zinc-blende BeSe (+3% biaxial strain in the (001) plane) was studied in r2SCAN meta-GGA, where its calculated smallest direct gap equals 4.560 eV. As measured, unstrained BeSe (zincblende, F-43m) has a smallest direct gap of 5.5 eV (direct gap at zone centre).
Within DFT (PBEsol), monoclinic Cu2Pd [#12] (-1.2% uniaxial strain along [100]) is found to have a volume of 12.5 Å³ per atom.
Within DFT (PBEsol), trigonal AlSiS3 [#162] is found to have an elastic Debye temperature of 507.2 K.
cubic Ni5Ta [#216] (+2.4% uniaxial strain along [111]) was studied in DFT (PBEsol), where its density of states within about 0.2 eV of the Fermi level equals 0.758 states/eV per atom, its energy relative to the unstrained cell equals 6.499 meV/atom and its uniaxial stress, positive in tension equals 7.503 GPa.
Fe2Co [I4/mmm] (at 12 GPa) was studied in PBEsol+DMFT, where its calculated band gap equals 0.00 eV.
hexagonal Mn2Ge [#194] (-1% biaxial strain in the (0001) plane) was studied in WC, where its density of states within about 0.2 eV of the Fermi level equals 0.964 states/eV per atom, its spin polarisation near the Fermi level equals -28.31 % and its largest spin moment on one atom equals 2.544 μB.
Within PET-MAD-S 1.6 (machine-learned potential), monoclinic Sn3CdPb2Te6 [#12] (remark: without LO-TO splitting) is found to have a top optical phonon of 112 cm⁻¹.
PbGe9 [R3m] was studied in r2SCAN meta-GGA, where its density of states within about 0.2 eV of the Fermi level equals 0.067 states/eV per atom.
trigonal RuPbTeO6 [#149] (+2% biaxial strain in the (0001) plane, other dimensions held) was studied in DFT (PBEsol), where its net moment equals 0.22 μB per atom.
Al4AsS3 [I4/mmm] (+3.6% uniaxial strain along [001]) was studied in r2SCAN meta-GGA (remark: without LO-TO splitting), where its top optical phonon equals 300 cm⁻¹.
Within HSE06+D3(BJ), Al2Si [P-3m1] is found to have a lowest optical phonon at the zone centre (negative if imaginary) of 217.2 cm⁻¹.
tetragonal InMn2Ge [#123] was studied in HSE06 hybrid DFT (remark: doubtful: it relaxed to a cell whose proportions differ from the given one's by over 8%), where its density of states within about 0.2 eV of the Fermi level equals 0.355 states/eV per atom, its spin polarisation near the Fermi level equals -33.33 %, its shear modulus (Hill average) equals 19.67 GPa, its Young's modulus (Hill average) equals 53.53 GPa, its elastic constant C11 equals 95.51 GPa and its elastic constant C12 equals 53.32 GPa.
Within OFR2, tetragonal GaNiIr2 [#123] is found to have a volume of 12.9 Å³ per atom.
monoclinic MoCrLa2O8 [#5] was studied in r2SCAN meta-GGA (remark: doubtful), where its largest spin moment on one atom equals 1.613 μB.
trigonal Ge3S2Se3Te [#156] was studied in DFT (PBEsol), where its density of states within about 0.2 eV of the Fermi level equals 0.327 states/eV per atom.
tetragonal Al2CuNiRu [#107] (+2.4% uniaxial strain along [110]) was studied in r2SCAN meta-GGA, where its mean transverse strain equals -0.594 %.
Within SevenNet-0 (machine-learned potential), tetragonal InMgBr2Cl [#123] is found to have a shear modulus (Hill average) of 11.29 GPa, a Young's modulus (Hill average) of 29.94 GPa, an elastic constant C11 of 43.21 GPa, an elastic constant C12 of 19.05 GPa, an elastic constant C13 of 19.34 GPa and an elastic constant C33 of 57.28 GPa.
V3Cu2 [I4/mmm] (at 9 GPa) was studied in r2SCAN meta-GGA, where its volume equals 12.0 Å³ per atom.
cubic SnAgLu2 [#225] (on the lattice of Y2AgSn) was studied in HSE06 hybrid DFT, where its calculated band gap equals 0.00 eV.
Within r2SCAN meta-GGA, orthorhombic Zn5SSe3Te [#44] (remark: doubtful) is found to have a hole mass (harmonic mean over directions) of 0.321 m_e.
Within HSE06 hybrid DFT, rhombohedral Al3Ga2P3As2 [#160] (-0.5% biaxial strain in the (0001) plane) is found to have a calculated smallest direct gap of 2.315 eV.
monoclinic Al2InSe3 [#12] was studied in rVV10 (remark: without LO-TO splitting), where its top optical phonon equals 421 cm⁻¹.
orthorhombic Be3HgS2Se2 [#35] was studied in HISS, where its volume equals 18.2 Å³ per atom.
tetragonal CaS3 [#113] was studied in BEEF-vdW, where its calculated band gap equals 1.70 eV.